DFT results

When a boron–nitrogen divacancy (VB–VN) in cubic BN (charge +1, spin 1/2, about Cs symmetry, nucleus: B with 4 N at 1.52 to 1.59 Å, 1.52 Å from the atom with the most spin) is calculated with DD-PBE0 on HSE06 geometries, the isotropic component of the boron-11 hyperfine interaction is -17.8 MHz, the ¹¹B anisotropic hyperfine constant b (A∥ = a + 2b) is 2.53 MHz, the e²qQ/h for ¹¹B is 0.43 MHz and the Voronoi atomic spin population ρ is -0.008 electrons.